{"compound": "4-layer stack of InSe in AbbA BccB AbbA BccB stacking", "system": "site order bottom to top, uppercase = anion, symmetric double-gate doping, T_el = 300 K, fixed ions", "method": "r2SCAN+rVV10", "remark": "not checked against measurements", "fractional carrier population of layer 1 from the bottom at an n-type doping of 0.3×10¹³ cm⁻²": 0.20, "fractional carrier population of layer 2 from the bottom at an n-type doping of 0.3×10¹³ cm⁻²": 0.31, "fractional carrier population of layer 3 from the bottom at an n-type doping of 0.3×10¹³ cm⁻²": 0.29, "fractional carrier population of layer 4 from the bottom at an n-type doping of 0.3×10¹³ cm⁻²": 0.20, "fractional carrier population of layer 1 from the bottom at an n-type doping of 1×10¹³ cm⁻²": 0.21, "fractional carrier population of layer 2 from the bottom at an n-type doping of 1×10¹³ cm⁻²": 0.29}